crystal, symmetry, system, experiment, functional, remark, result
InTlK2O2Se2, No. 25, +3.6% shear strain between [100] and [001], -, rev-vdW-DF2, -, N(E) within ~0.4 eV of E_F 0.206 states/eV per atom
TiMo2Co2Si3, Cmcm, at 4 GPa, -, r²SCAN+rVV10, -, N(E) within ~0.4 eV of E_F 0.408 states/eV per atom
AuCoAs2S2, No. 4, +3% biaxial strain in the (010) plane, -, optB88-vdW, -, N(E) within ~0.4 eV of E_F 0.550 states/eV per atom
HgCr2S4, Fd-3m, -1% uniaxial strain along [001], "unstrained HgCr2S4 (Fd-3m): ordered moment = 2.71 μB (for Cr, 4.2 K)", DFT (PBEsol), -, "N(E) within ~0.4 eV of E_F 0.092 states/eV per atom; spin polarization near the Fermi level 39.80 %; largest atomic spin magnetic moment 2.652 μB; E_strained − E_unstrained 0.356 meV/atom; uniaxial stress (+ tensile, − compressive) -0.601 GPa"
CSnO4, R-3m, at 8 GPa, -, DFT (PBE), doubtful, N(E) within ~0.4 eV of E_F 0.378 states/eV per atom
Nb5MoN6, P-6m2, +1.6% biaxial strain in the (0001) plane, -, DFT (PBEsol), -, "N(E) within ~0.4 eV of E_F 0.197 states/eV per atom; E_strained − E_unstrained 12.14 meV/atom; average in-plane normal stress (+ tensile, − compressive) 11.53 GPa"
NiCoSi4, No. 166, -, -, SCAN, -, N(E) within ~0.4 eV of E_F 0.183 states/eV per atom
Ge9Si2C5, No. 6, -, -, PBEsol+SOC, -, N(E) within ~0.4 eV of E_F 0.275 states/eV per atom
Hf2TiNbN4, Imma, Imma order with 62% unlike pairs, -, TPSS, -, N(E) within ~0.4 eV of E_F 0.397 states/eV per atom
NbHfAl4C5, No. 160, on the lattice of Al4HfZrC5, -, revTPSS, -, N(E) within ~0.4 eV of E_F 0.205 states/eV per atom
ZrSi5C3Ge3, No. 156, -, -, DFT (LDA), -, N(E) within ~0.4 eV of E_F 0.247 states/eV per atom
Ga2Co6Mn3Ge, No. 164, -1.5% uniaxial strain along [11-20], -, DFT (PBE), doubtful, N(E) within ~0.4 eV of E_F 0.529 states/eV per atom; spin polarization near the Fermi level 63.05 %; E_strained − E_unstrained 2.084 meV/atom